WMoTe$_2$Se$_2$ [P$\bar{3}$m1] by r2SCAN+rVV10 => VB1–VB2 splitting 0.11 eV
HgTe [P3221] by r2SCAN+rVV10 => VB1–VB2 splitting 0.15 eV